MgCdSe<sub>2</sub> (11-20) surface (#166), 5.9-Å-thick slab by PBEsol → work function 4.6 eV
Sc2NiGa (P4/mmm), (110) surface, 4.5 Å film by r2SCAN → work function 3.6 eV
PdGa<sub>3</sub>Sn (010) surface (#11), 7.8-Å-thick slab by r2SCAN+SOC → work function 4.3 eV
half-Heusler TiNiSb (110) surface, 8.3-Å-thick slab by HISS → work function 4.4 eV